Q: What does PBEsol give for PdCu7 in Pmm2?
A: The formation energy is -0.02 eV/atom.

Task: estimate the PET-MAD-S 1.6 (machine-learned potential) result for orthorhombic NbTaHf$_2$C$_4$ in Imma, No. 74 (Imma configuration, 46% heteroatomic pairs).
Answer: formation energy -0.95 eV/atom

Experiment gives Ge3N4 (phase not stated) a formation enthalpy of -67 kJ/mol (298 K).
Q: What does PBE give for cubic Ge$_3$N$_4$ in I$\bar{4}$3d, No. 220?
A: The formation energy is 0.03 eV/atom.

Task: estimate the PBE+U result for monoclinic Mn$_2$FeF$_{10}$ in Pc, No. 7.
Answer: formation energy -2.57 eV/atom